| compound | symmetry | method | shear modulus [GPa] | Young's modulus [GPa] | Poisson ratio | density [g/cm³] | hydrostatic bulk modulus [GPa] | universal anisotropy index | expt. |
|---|---|---|---|---|---|---|---|---|---|
| PdPtSn₄ | P4/mmm | r²SCAN | 26.8 | 73.7 | 0.38 | 9.49 | 98.6 | 0.01 | - |
| Mg₈Zn₂Al | Immm | r²SCAN | 26.0 | 65.8 | 0.27 | 2.62 | 46.7 | 0.92 | - |
| Co₂WAl | P4/mmm | r²SCAN | 129 | 314 | 0.21 | 11 | 180 | 0.75 | - |
| Pd7Se4 | P21212 | r²SCAN | 28.9 | 80.1 | 0.39 | 9.12 | 112 | 1.1 | density = 9.39 g/cm³ (annealed at 405 C) |
| BaNd₂PdO₅ | P4/mbm | r²SCAN | 60.5 | 158 | 0.30 | 7.51 | 134 | 0.24 | - |
| ZrRh₄Zn₂In | P4/mmm | r²SCAN | 75.8 | 200 | 0.32 | 10.3 | 186 | 0.26 | - |
| LaPdGa₂Al₄ | P4/mmm | r²SCAN | 59.2 | 147 | 0.24 | 5.42 | 95.7 | 0.15 | - |
| Y2PSe | R-3m | r²SCAN | 56.8 | 140 | 0.23 | 5.09 | 85.5 | 0.66 | - |
| Pd₅AuTe | P4/mmm | r²SCAN | 39.2 | 108 | 0.38 | 11.8 | 148 | 0.94 | - |
| K₂EuGeSe₅ | P2₁/c | r2SCAN+rVV10 | 14.3 | 36.7 | 0.29 | 4.53 | 28.4 | 0.42 | density = 4.404 g/cm³ (monoclinic, 167 K, X-ray density) |
| NbPd₆Te | P4/mmm | r²SCAN | 43.1 | 118 | 0.37 | 11 | 155 | 1.0 | - |
| IrVSe₄ | Cm | r2SCAN+rVV10 | 23.1 | 59.1 | 0.28 | 7.51 | 31.3 | 7.6 | - |